Computed values

LaNdRhIrO6 [P2_1, no. 4], (101) surface plane | DFT-r2SCAN | E_surf 1.60 J/m2
SrPd2Al2 [P4/nmm], (001) surface | DFT-r2SCAN | E_surf 1.05 J/m2
Ag2InGaTe2Se2 [P1, no. 1], (001) surface plane | DFT-r2SCAN | E_surf 0.31 J/m2
Zn2BiSb3 [P4_1, no. 76], (104) surface plane | DFT-r2SCAN (remark: may be polar) | E_surf 0.43 J/m2
NaTh2Si6N11 [P4bm, no. 100], (110) surface plane | DFT-r2SCAN (remark: may be polar) | E_surf 1.96 J/m2
MnCo2Ga4 [P4/mmm, no. 123], (112) surface plane | DFT-r2SCAN | E_surf 1.43 J/m2
NaCdAs [Pbca, no. 61], (010) surface plane | DFT-r2SCAN | E_surf 0.51 J/m2
Ag2Sn [P-3m1, no. 164], (11-22) surface plane | r²SCAN+rVV10 | E_surf 0.76 J/m2
ZnMo2O4 [Fd-3m, no. 227], (111) surface plane | r²SCAN+U | E_surf 1.64 J/m2
Zn2SiSe4 [I-4, no. 82], (112) surface plane | r²SCAN+rVV10 | E_surf 0.68 J/m2
Lu6RhN4 [I4/mmm], (001) surface | DFT-r2SCAN | E_surf 1.16 J/m2
Sn2AsTe [R-3m], (0001) surface | r²SCAN+rVV10 | E_surf 0.41 J/m2
Cu2MnGe [I4/mmm], (112) surface | DFT-r2SCAN | E_surf 0.90 J/m2
PdAg [P6_3/mmc, no. 194], (0001) surface plane | DFT-r2SCAN | E_surf 1.26 J/m2
La3Ga3Al2SnO14 [P321, no. 150], (11-21) surface plane, terminated at a different atomic plane | DFT-r2SCAN | E_surf 1.37 J/m2
Sc2B2C [R-3m, no. 166], (01-15) surface plane | DFT-r2SCAN | E_surf 1.70 J/m2
Cs2HgCdF6 [Fm-3m, no. 225], (100) surface plane | DFT-r2SCAN | E_surf 0.40 J/m2
Sc2Mg2O [Fd-3m], (110) surface | r²SCAN+rVV10 | E_surf 1.25 J/m2
Cd2TeS [P-4m2], (001) surface | DFT-r2SCAN | E_surf 0.44 J/m2
LaCu2Ga8 [I4/mmm, no. 139], (114) surface plane | DFT-r2SCAN | E_surf 0.92 J/m2
cubic Ti2C, (311) surface plane | DFT-r2SCAN | E_surf 2.63 J/m2
ZrNb2SbTe6 [I4/mmm, no. 139], (213) surface plane | r²SCAN+rVV10 | E_surf 0.79 J/m2
TiSb2O5 [C2/c, no. 15], (310) surface plane | r²SCAN+rVV10 | E_surf 0.40 J/m2
RhIr3O8 [Cmmm, no. 65], (100) surface plane | DFT-r2SCAN | E_surf 1.60 J/m2
MnCoSi4 [Cmce, no. 64], (211) surface plane, spin-paired calculation | DFT-r2SCAN | E_surf 2.01 J/m2
inverse Heusler Fe2CoSi [F-43m, no. 216], (110) surface plane | DFT-r2SCAN | E_surf 2.31 J/m2
Mg2AuGa8 [P4/mmm, no. 123], (101) surface plane | DFT-r2SCAN | E_surf 0.60 J/m2
TlCu3In6SiTe13 [P1, no. 1], (001) surface plane | r²SCAN+rVV10 | E_surf 0.43 J/m2
TlGe2PTe4 [R3m, no. 160], (0001) surface plane | DFT-r2SCAN (remark: perhaps lowered by a distortion) | E_surf 0.21 J/m2
ScGaAl2 [P4/mmm, no. 123], (112) surface plane | DFT-r2SCAN | E_surf 1.34 J/m2
YZr4N6 [Cmcm, no. 63], (130) surface plane | DFT-r2SCAN | E_surf 1.56 J/m2
Ca2WRe2O12 [C2/c, no. 15], (11-1) surface plane | DFT-r2SCAN | E_surf 0.27 J/m2